DFT results

| formula | symmetry | system | method | a-axis length [Å] | unit-cell parameter c [Å] | density [g/cm3] | mean distance to the closest neighbouring atom [Å] | shortest Al nearest-neighbour distance [Å] | maximum first-shell bond length around aluminum [Å] |
|---|---|---|---|---|---|---|---|---|---|
| AlInScN₃ | P3m1 | [11̄00] axis strained uniaxially by -0.75% | r2SCAN | 3.114 | 7.653 | 5.883 | 2.163 | 2.093 | 2.138 |